Simulation summary

| formula | symmetry | case | functional | remark | surface energy [J/m2] |
|---|---|---|---|---|---|
| (121)-oriented orthorhombic perovskite cesium strontium chloride surface | - | - | r2SCAN+rVV10 | - | 0.36 |
| ScCd8Al7Sb8Te8 | P1 | (2-15) surface | r2SCAN | - | 0.42 |
| BiScS2 | C2/c | (10-1) surface | r2SCAN+rVV10 | - | 0.56 |
| (110)-oriented Be5Co3 surface | Im-3m | nonmagnetic calculation | r2SCAN | - | 2.82 |
| (001)-oriented orthorhombic lanthanum manganite surface | - | - | r2SCAN | - | 1.13 |
| (010)-oriented Rh3Zr2Hf surface | Cmcm | - | r2SCAN+rVV10 | - | 1.86 |
| (310)-oriented Ni3Ca2O8 surface | C2/m | nonmagnetic calculation | r2SCAN | - | 1.50 |
| (21-30)-oriented Sn3Zr5C surface | P63/mcm | - | r2SCAN+rVV10 | - | 1.77 |
| (20-21)-oriented Al2Pt3La surface | P6/mmm | - | r2SCAN | - | 1.42 |
| TmVO3 | Pnma | (100) surface | r2SCAN | - | 1.59 |
| Hf3PdC | Cmcm | (001) surface | r2SCAN | - | 2.17 |
| (110)-oriented antiperovskite SnBa3O surface | - | - | r2SCAN+rVV10 | - | 0.65 |
| B20 CoSi | P213 | (210) surface, no spin | r2SCAN | - | 2.27 |
| cubic Laves phase LaAl2 | Fd-3m | (311) surface | r2SCAN+rVV10 | - | 1.31 |
| Mg7Zn4GeO12 | P3m1 | (0001) surface | r2SCAN | perhaps lowered by a distortion | 0.97 |
| (11-26)-oriented CsSbTe2 surface | R-3m | - | r2SCAN+rVV10 | - | 0.29 |